{"formula": "La3ZnAlS7", "sg": "P6_3, #173", "xc": "r2SCAN", "average volume per atom [A^3/atom]": 23.3}
{"formula": "La2Zn", "sg": "I4/mmm, #139", "xc": "r2SCAN", "R(450 nm) [%]": 64, "R(550 nm) [%]": 67, "R(633 nm) [%]": 61, "R(650 nm) [%]": 61}
{"formula": "LiAgCaBr4", "sg": "Imma, #74", "xc": "r2SCAN+rVV10", "Ag 4d orbital occupancy per atom": 9.9, "barycentre of the filled part of the Ag 4d band referenced to the valence band edge E_v [eV]": -1.77, "Br 4p orbital occupancy per atom": 5.7, "barycentre of the filled part of the Br 4p band referenced to the valence band edge E_v [eV]": -1.94}
{"formula": "CuInZrSe3", "sg": "Cmcm, #63", "xc": "r2SCAN", "energy separation ΔE to the next valence band [eV]": 0.04}
{"formula": "Rb2U3MoO12", "sg": "C2/m", "xc": "r2SCAN+U shifted to the HSE06 gap", "n_∞": 2.18, "high-frequency dielectric constant": 4.74, "n(589 nm)": 2.40, "double refraction at long wavelengths": 0.109, "optical anisotropy Δn (589 nm)": 0.431, "direct absorption onset at α = 1 μm⁻¹ [eV]": 1.70}
{"formula": "Cu4Zn5Si", "sg": "C2/m, #12", "xc": "r2SCAN", "maximum ρλ over the transport axes [×10⁻¹⁶ Ω m²]": 12.2}
{"formula": "Li2MgPuSe4", "sg": "P2/m, #10", "xc": "r2SCAN", "valence-band separation E_v1 − E_v2 within the VBM spin channel [eV]": 0.01}
{"formula": "zinc ultraphosphate (ZnP4O11)", "sg": "P2_1/c, #14", "xc": "r2SCAN", "bulk modulus [GPa]": 41.5}
{"formula": "Si2Te3", "sg": "P-31m", "xc": "r2SCAN+rVV10", "plasma frequency [eV]": 2.54, "v_F,rms [×10⁵ m/s]": 3.95, "resistivity–mean free path product (ρλ) [×10⁻¹⁶ Ω m²]": 36.9, "plasma frequency along the direction where it is lowest [eV]": 1.86, "maximum Drude plasma frequency [eV]": 2.82, "resistivity–mean free path product along the best axis [×10⁻¹⁶ Ω m²]": 32.6}
{"formula": "Ca3NiP4", "sg": "Immm, #71", "xc": "r2SCAN", "P–P nearest-neighbor distance [angstrom]": 2.24, "Ni–P nearest-neighbor distance [angstrom]": 2.25, "Ca–P nearest-neighbor distance [angstrom]": 2.88}
{"formula": "SrY3S4", "sg": "Cmmm, #65", "xc": "r2SCAN", "average volume per atom [A^3/atom]": 22.4}
{"formula": "V3C", "sg": "Pnma, #62", "xc": "r2SCAN", "maximum ρλ over the transport axes [×10⁻¹⁶ Ω m²]": 24.2}